DFT results

HSE06 predicts that the Sn–H complex (Sn(Hf)–H(i)) in monoclinic hafnium oxide (space group P21/c) (charge state 0, total spin 1/2, approximate point group C1) (remark: this charge is never the stable one) has a total net spin on hydrogen atoms of 0.00 electrons, a total net spin on hafnium atoms of 0.07 electrons, a total net spin on oxygen atoms of 0.51 electrons and a total net spin on tin atoms of 0.42 electrons.
PBEsol on HSE06 geometries predicts that the H interstitial (H(i)) in alpha-quartz silica (charge state 0, total spin 1/2, approximate point group C2) (remark: this charge is never the stable one) has a total net spin on hydrogen atoms of 0.79 electrons, a total net spin on oxygen atoms of 0.20 electrons and a total net spin on silicon atoms of 0.01 electrons.